Computed values

crystal & symmetry & system & functional & result \\
\hline
CaCeCuO$_{4}$ (calcium cerium copper oxide) & Aem2 & +1% biaxial strain in the (001) plane, other dimensions held & DFT-LDA & mean distance to the closest neighbouring atom 2.039 Å; minimum distance from Ca to its nearest neighbors 2.213 Å; longest Ca bond length in the first coordination shell 2.668 Å \\
ordered Si$_{0.375}$Ge$_{0.625}$ & Cm & - & GGA-PBEsol & ΔH$_{f}$ 0.03 eV atom⁻¹ \\